Relaxed structures from a DFT study of the reaction CoCp2 → Co(C5H5)* + C5H5* (dissociative adsorption) on bare Mo(110)

They can include metastable forms and reference structures, such as a clean host or a free molecule. Learned potentials proposed many of the starting structures, and made any amorphous part.

A slab (C10CoH10Mo64), relaxed in r2SCAN+rVV10 with the first 32 atoms held:
85
Lattice="10.8912 0 0 -3.6304 10.2683 0 0 0 25" pbc="T T F"
Mo 0.908 1.284 6
Mo 3.63 1.284 6
Mo 6.353 1.284 6
Mo 9.076 1.284 6
Mo 0 3.851 6
Mo 2.723 3.851 6
Mo 5.446 3.851 6
Mo 8.168 3.851 6
Mo -0.908 6.418 6
Mo 1.815 6.418 6
Mo 4.538 6.418 6
Mo 7.261 6.418 6
Mo -1.815 8.985 6
Mo 0.908 8.985 6
Mo 3.63 8.985 6
Mo 6.353 8.985 6
Mo 0 0 8.223
Mo 2.723 0 8.223
Mo 5.446 0 8.223
Mo 8.168 0 8.223
Mo -0.908 2.567 8.223
Mo 1.815 2.567 8.223
Mo 4.538 2.567 8.223
Mo 7.261 2.567 8.223
Mo -1.815 5.134 8.223
Mo 0.908 5.134 8.223
Mo 3.63 5.134 8.223
Mo 6.353 5.134 8.223
Mo -2.723 7.701 8.223
Mo 0 7.701 8.223
Mo 2.723 7.701 8.223
Mo 5.446 7.701 8.223
Mo 0.887 1.272 10.415
Mo 3.598 1.276 10.427
Mo 0.009 3.843 10.438
Mo 8.158 3.877 10.436
Mo 7.267 6.441 10.425
Mo 6.319 1.289 10.455
Mo 9.049 1.299 10.459
Mo 2.726 3.841 10.471
Mo 5.442 3.851 10.484
Mo -0.885 6.408 10.48
Mo 1.84 6.415 10.465
Mo 4.567 6.414 10.451
Mo -1.816 8.98 10.46
Mo 0.902 8.981 10.451
Mo 3.639 8.979 10.462
Mo 6.341 8.995 10.461
Mo -1.815 5.197 12.537
Mo 1.749 10.243 12.542
Mo 8.161 0.046 12.647
Mo 10.882 0.022 12.56
Mo 1.813 2.58 12.621
Mo 9.966 2.573 12.56
Mo 6.409 5.221 12.622
Mo -2.731 7.73 12.59
Mo 0.021 7.697 12.594
Mo 2.737 7.724 12.568
Mo 5.471 7.738 12.588
Mo -0.928 10.22 12.574
Mo 4.431 2.436 12.697
Mo 7.266 2.552 12.675
Mo 1.012 5.124 12.708
Mo 3.732 5.172 12.728
Co 5.553 3.714 14.329
C 8.513 2.83 14.494
C 7.689 1.611 14.637
C 1.571 3.829 14.611
C 2.573 2.718 14.737
H 9.602 2.746 14.718
C 2.352 5.091 14.669
H 8.177 0.648 14.885
C 7.732 3.93 15.13
C 3.741 4.754 15.097
H 1.919 5.973 15.134
H 2.235 1.808 15.227
H 0.655 3.754 15.194
C 3.831 3.31 15.271
C 6.484 2.027 15.379
H 8.17 4.895 15.36
H 4.25 5.461 15.741
H 5.777 1.306 15.769
C 6.665 3.35 15.894
H 4.184 2.876 16.204
H 6.218 3.773 16.787

A slab (C10CoH10Mo64), relaxed in r2SCAN+rVV10 with the first 32 atoms held:
85
Lattice="10.8912 0 0 -3.6304 10.2683 0 0 0 25" pbc="T T F"
Mo 0.908 1.284 6
Mo 3.63 1.284 6
Mo 6.353 1.284 6
Mo 9.076 1.284 6
Mo 0 3.851 6
Mo 2.723 3.851 6
Mo 5.446 3.851 6
Mo 8.168 3.851 6
Mo -0.908 6.418 6
Mo 1.815 6.418 6
Mo 4.538 6.418 6
Mo 7.261 6.418 6
Mo -1.815 8.985 6
Mo 0.908 8.985 6
Mo 3.63 8.985 6
Mo 6.353 8.985 6
Mo 0 0 8.223
Mo 2.723 0 8.223
Mo 5.446 0 8.223
Mo 8.168 0 8.223
Mo -0.908 2.567 8.223
Mo 1.815 2.567 8.223
Mo 4.538 2.567 8.223
Mo 7.261 2.567 8.223
Mo -1.815 5.134 8.223
Mo 0.908 5.134 8.223
Mo 3.63 5.134 8.223
Mo 6.353 5.134 8.223
Mo -2.723 7.701 8.223
Mo 0 7.701 8.223
Mo 2.723 7.701 8.223
Mo 5.446 7.701 8.223
Mo 6.347 1.284 10.438
Mo 2.726 3.854 10.447
Mo -0.911 6.423 10.438
Mo 0.912 8.981 10.439
Mo 6.351 8.981 10.447
Mo 0.903 1.287 10.468
Mo 3.622 1.29 10.456
Mo 9.081 1.279 10.46
Mo 0.005 3.848 10.46
Mo 8.174 3.847 10.45
Mo 5.442 3.851 10.452
Mo 1.812 6.415 10.46
Mo 4.538 6.418 10.463
Mo 7.259 6.421 10.452
Mo -1.824 8.991 10.456
Mo 3.631 8.988 10.46
Mo 5.435 0.008 12.589
Mo 4.556 2.57 12.573
Mo 7.238 2.573 12.579
Mo 3.635 5.136 12.591
Mo 6.34 5.143 12.599
Mo 0.903 5.165 12.554
Mo 9.063 5.153 12.579
Mo -0.011 7.709 12.589
Mo 2.724 7.7 12.592
Mo 5.446 7.696 12.591
Mo 8.171 7.683 12.573
Mo -0.866 10.238 12.588
Mo 4.507 10.262 12.554
Mo 0.001 0.016 12.674
Mo 1.801 2.561 12.674
Mo 9.939 2.598 12.652
C 1.621 0.779 14.469
H 2.467 0.18 14.857
C 10.239 1.472 14.862
C 0.21 2.691 14.862
C 0.271 0.332 14.983
C 1.592 2.2 14.983
H 9.195 1.451 15.138
H -0.119 3.682 15.138
H 2.455 2.812 15.215
H 7.243 9.584 15.215
Co 0.488 1.58 16.525
H 2.791 1.543 18.132
H -2.444 9.656 18.132
H 9.522 0.251 18.161
C 0.868 0.418 18.176
C 10.4 0.877 18.188
C 1.712 1.553 18.174
C -0.477 2.298 18.22
C 0.88 2.721 18.183
H 9.549 2.942 18.21
H 1.226 3.743 18.153

A slab (C10CoH10Mo64), relaxed in r2SCAN+rVV10 with the first 32 atoms held:
85
Lattice="10.8912 0 0 -3.6304 10.2683 0 0 0 25" pbc="T T F"
Mo 0.908 1.284 6
Mo 3.63 1.284 6
Mo 6.353 1.284 6
Mo 9.076 1.284 6
Mo 0 3.851 6
Mo 2.723 3.851 6
Mo 5.446 3.851 6
Mo 8.168 3.851 6
Mo -0.908 6.418 6
Mo 1.815 6.418 6
Mo 4.538 6.418 6
Mo 7.261 6.418 6
Mo -1.815 8.985 6
Mo 0.908 8.985 6
Mo 3.63 8.985 6
Mo 6.353 8.985 6
Mo 0 0 8.223
Mo 2.723 0 8.223
Mo 5.446 0 8.223
Mo 8.168 0 8.223
Mo -0.908 2.567 8.223
Mo 1.815 2.567 8.223
Mo 4.538 2.567 8.223
Mo 7.261 2.567 8.223
Mo -1.815 5.134 8.223
Mo 0.908 5.134 8.223
Mo 3.63 5.134 8.223
Mo 6.353 5.134 8.223
Mo -2.723 7.701 8.223
Mo 0 7.701 8.223
Mo 2.723 7.701 8.223
Mo 5.446 7.701 8.223
Mo 3.619 1.275 10.435
Mo 2.742 3.85 10.449
Mo 0.016 3.863 10.429
Mo -0.91 6.42 10.447
Mo 7.274 6.432 10.427
Mo 6.332 8.97 10.429
Mo 0.899 1.308 10.45
Mo 6.341 1.287 10.461
Mo 9.076 1.28 10.47
Mo 5.449 3.848 10.463
Mo 8.18 3.841 10.471
Mo 1.817 6.424 10.461
Mo 4.539 6.411 10.468
Mo -1.82 8.997 10.458
Mo 0.904 8.986 10.457
Mo 3.616 8.996 10.461
Mo 5.435 7.684 12.547
Mo 8.144 0.049 12.608
Mo 1.761 2.523 12.61
Mo 4.502 2.532 12.634
Mo 7.208 2.592 12.642
Mo 3.615 5.115 12.623
Mo -1.806 5.157 12.579
Mo 0.913 5.163 12.558
Mo 6.378 5.177 12.633
Mo -2.715 7.689 12.579
Mo -0.015 7.715 12.597
Mo 2.731 7.7 12.588
Mo 7.229 10.192 12.634
Mo -0.894 10.266 12.611
Mo 1.791 10.26 12.593
Mo -0.929 2.653 12.75
Co 5.422 3.882 14.336
C 1.223 0.933 14.52
C 0.618 2.326 14.618
C 9.787 0.714 14.695
C 10.056 2.155 14.839
C -3.492 10.247 14.784
H 2.197 0.721 14.976
H 8.846 0.282 15.052
H 1.125 3.106 15.183
H 7.53 9.32 15.327
H 9.512 2.76 15.556
C 4.284 4.342 16.018
H 7.625 4.514 16.047
H 3.278 4.734 16.001
C 5.479 5.122 16.031
H 5.53 6.199 16.013
H 6.661 1.989 16.069
H 3.976 2.123 16.082
C 6.074 2.896 16.056
C 4.652 2.965 16.056
C 6.584 4.23 16.05

A slab (C10CoH10Mo64), relaxed in r2SCAN+rVV10 with the first 32 atoms held:
85
Lattice="10.8912 0 0 -3.6304 10.2683 0 0 0 25" pbc="T T F"
Mo 0.908 1.284 6
Mo 3.63 1.284 6
Mo 6.353 1.284 6
Mo 9.076 1.284 6
Mo 0 3.851 6
Mo 2.723 3.851 6
Mo 5.446 3.851 6
Mo 8.168 3.851 6
Mo -0.908 6.418 6
Mo 1.815 6.418 6
Mo 4.538 6.418 6
Mo 7.261 6.418 6
Mo -1.815 8.985 6
Mo 0.908 8.985 6
Mo 3.63 8.985 6
Mo 6.353 8.985 6
Mo 0 0 8.223
Mo 2.723 0 8.223
Mo 5.446 0 8.223
Mo 8.168 0 8.223
Mo -0.908 2.567 8.223
Mo 1.815 2.567 8.223
Mo 4.538 2.567 8.223
Mo 7.261 2.567 8.223
Mo -1.815 5.134 8.223
Mo 0.908 5.134 8.223
Mo 3.63 5.134 8.223
Mo 6.353 5.134 8.223
Mo -2.723 7.701 8.223
Mo 0 7.701 8.223
Mo 2.723 7.701 8.223
Mo 5.446 7.701 8.223
Mo 3.628 1.287 10.402
Mo 1.816 6.418 10.448
Mo 7.27 6.418 10.413
Mo 3.625 8.989 10.44
Mo 6.344 8.97 10.437
Mo 0.913 1.282 10.47
Mo 6.347 1.285 10.453
Mo 9.089 1.274 10.459
Mo -0.002 3.852 10.451
Mo 2.716 3.853 10.47
Mo 5.446 3.858 10.471
Mo 8.164 3.856 10.455
Mo -0.908 6.419 10.46
Mo 4.539 6.412 10.47
Mo -1.84 8.98 10.454
Mo 0.896 8.983 10.457
Mo 8.143 0.022 12.584
Mo 2.783 0.055 12.618
Mo 1.78 2.554 12.609
Mo 4.527 2.551 12.606
Mo 7.254 2.571 12.636
Mo 9.924 2.595 12.583
Mo -1.805 5.144 12.579
Mo 0.918 5.142 12.592
Mo 3.612 5.123 12.643
Mo 6.402 5.207 12.621
Mo -2.701 7.745 12.622
Mo 0.005 7.674 12.625
Mo 2.714 7.689 12.583
Mo 5.404 7.719 12.556
Mo 1.838 10.256 12.581
Mo 7.19 10.241 12.76
Co 5.448 3.891 14.31
C -1.393 8.747 14.53
C -2.897 8.88 14.638
C 1.696 0.761 14.697
C -0.832 10.09 14.765
C 0.426 0.038 14.855
H -0.887 7.903 15.011
H 1.792 1.791 15.054
H 7.413 8.142 15.186
H 0.087 10.253 15.312
H 10.555 0.367 15.549
C 6.061 2.894 16.041
C 4.643 3.011 16.031
C 6.616 4.21 16.033
C 4.321 4.399 15.98
H 7.668 4.45 16.033
H 3.326 4.822 15.954
C 5.542 5.139 16.002
H 5.625 6.214 15.985
H 6.623 1.972 16.055
H 3.937 2.196 16.064

A slab (C10CoH10Mo64), relaxed in r2SCAN+rVV10 with the first 32 atoms held:
85
Lattice="10.8912 0 0 -3.6304 10.2683 0 0 0 25" pbc="T T F"
Mo 0.908 1.284 6
Mo 3.63 1.284 6
Mo 6.353 1.284 6
Mo 9.076 1.284 6
Mo 0 3.851 6
Mo 2.723 3.851 6
Mo 5.446 3.851 6
Mo 8.168 3.851 6
Mo -0.908 6.418 6
Mo 1.815 6.418 6
Mo 4.538 6.418 6
Mo 7.261 6.418 6
Mo -1.815 8.985 6
Mo 0.908 8.985 6
Mo 3.63 8.985 6
Mo 6.353 8.985 6
Mo 0 0 8.223
Mo 2.723 0 8.223
Mo 5.446 0 8.223
Mo 8.168 0 8.223
Mo -0.908 2.567 8.223
Mo 1.815 2.567 8.223
Mo 4.538 2.567 8.223
Mo 7.261 2.567 8.223
Mo -1.815 5.134 8.223
Mo 0.908 5.134 8.223
Mo 3.63 5.134 8.223
Mo 6.353 5.134 8.223
Mo -2.723 7.701 8.223
Mo 0 7.701 8.223
Mo 2.723 7.701 8.223
Mo 5.446 7.701 8.223
Mo 3.629 1.287 10.403
Mo 1.816 6.418 10.448
Mo 7.27 6.419 10.413
Mo 3.625 8.99 10.44
Mo 6.345 8.97 10.437
Mo 0.913 1.282 10.47
Mo 6.347 1.285 10.454
Mo 9.089 1.275 10.46
Mo -0.001 3.853 10.452
Mo 2.716 3.852 10.471
Mo 5.446 3.858 10.471
Mo 8.164 3.856 10.456
Mo -0.909 6.419 10.459
Mo 4.538 6.413 10.47
Mo -1.84 8.981 10.455
Mo 0.897 8.982 10.456
Mo 8.143 0.021 12.583
Mo 2.784 0.056 12.617
Mo 1.781 2.553 12.609
Mo 4.528 2.552 12.609
Mo 7.254 2.571 12.637
Mo 9.925 2.596 12.584
Mo -1.805 5.144 12.579
Mo 0.917 5.143 12.592
Mo 3.611 5.123 12.643
Mo 6.402 5.209 12.62
Mo -2.701 7.745 12.624
Mo 0.005 7.674 12.624
Mo 2.714 7.689 12.584
Mo 5.404 7.719 12.556
Mo 1.838 10.256 12.581
Mo 7.189 10.24 12.76
Co 5.449 3.895 14.312
C -1.389 8.748 14.529
C -2.894 8.885 14.637
C 1.709 0.763 14.701
C -0.825 10.088 14.766
C 0.435 0.045 14.853
H -0.888 7.901 15.01
H 1.81 1.792 15.059
H 7.415 8.15 15.186
H 0.099 10.246 15.307
H 10.564 0.376 15.547
C 6.113 2.933 16.04
C 4.69 2.987 16.037
C 6.609 4.272 16.029
C 4.307 4.359 15.987
H 7.649 4.558 16.025
H 3.296 4.738 15.963
C 5.496 5.152 15.999
H 5.53 6.23 15.978
H 6.715 2.037 16.054
H 4.021 2.142 16.075

A slab (C10CoH10Mo64), relaxed in r2SCAN+rVV10 with the first 32 atoms held:
85
Lattice="10.8912 0 0 -3.6304 10.2683 0 0 0 25" pbc="T T F"
Mo 0.908 1.284 6
Mo 3.63 1.284 6
Mo 6.353 1.284 6
Mo 9.076 1.284 6
Mo 0 3.851 6
Mo 2.723 3.851 6
Mo 5.446 3.851 6
Mo 8.168 3.851 6
Mo -0.908 6.418 6
Mo 1.815 6.418 6
Mo 4.538 6.418 6
Mo 7.261 6.418 6
Mo -1.815 8.985 6
Mo 0.908 8.985 6
Mo 3.63 8.985 6
Mo 6.353 8.985 6
Mo 0 0 8.223
Mo 2.723 0 8.223
Mo 5.446 0 8.223
Mo 8.168 0 8.223
Mo -0.908 2.567 8.223
Mo 1.815 2.567 8.223
Mo 4.538 2.567 8.223
Mo 7.261 2.567 8.223
Mo -1.815 5.134 8.223
Mo 0.908 5.134 8.223
Mo 3.63 5.134 8.223
Mo 6.353 5.134 8.223
Mo -2.723 7.701 8.223
Mo 0 7.701 8.223
Mo 2.723 7.701 8.223
Mo 5.446 7.701 8.223
Mo 9.063 1.266 10.421
Mo -0.004 3.834 10.442
Mo 5.45 3.865 10.417
Mo 1.822 6.424 10.44
Mo -1.826 8.977 10.416
Mo 0.914 1.273 10.458
Mo 3.616 1.296 10.48
Mo 6.342 1.291 10.468
Mo 8.163 3.842 10.45
Mo 2.723 3.855 10.472
Mo -0.897 6.413 10.462
Mo 4.545 6.416 10.463
Mo 7.276 6.409 10.462
Mo 0.893 8.995 10.468
Mo 3.629 8.982 10.452
Mo 6.356 8.983 10.46
Mo -0.024 7.738 12.546
Mo 8.163 0.012 12.564
Mo -0.864 2.577 12.601
Mo 4.562 2.61 12.644
Mo 7.242 2.58 12.552
Mo 3.688 5.149 12.559
Mo 6.369 5.131 12.583
Mo -2.725 7.709 12.572
Mo 2.731 7.732 12.56
Mo 5.44 7.706 12.597
Mo -3.62 10.242 12.561
Mo 1.82 10.256 12.634
Mo 9.084 5.088 12.684
Mo 0.943 5.167 12.674
Mo -0.941 10.248 12.652
Mo 1.792 2.564 12.754
Co 3.783 1.198 14.366
C 0.211 2.909 14.645
C -1.043 3.735 14.633
C -0.615 5.141 14.733
C 1.333 3.871 14.75
C 0.811 5.199 14.916
H 2.302 3.599 15.144
H -1.261 5.925 15.12
H 0.216 2.008 15.249
H 8.999 3.395 15.217
H 1.344 6.016 15.378
H 1.869 9.497 15.507
C 4.833 0.048 15.742
H 6.213 1.808 15.762
C 5.215 1.416 15.891
H -0.785 9.312 16.004
C -0.195 10.215 16.017
C 4.058 2.159 16.233
C 2.958 1.255 16.302
H 4.03 3.222 16.421
H 1.94 1.515 16.549
